Computed values

Compound  Space group  Method  Theoretical energy band gap [eV]
CdGaON  Pca2₁, #29  HSE06  1.69
Cu₂MgGeTe₄  I4̄2m, #121  TASK  0.62
Zn₂Sn₂SbP₃  C2, #5  HSE06  1.05
Cs3P2  C2/c  HSEsol  0.24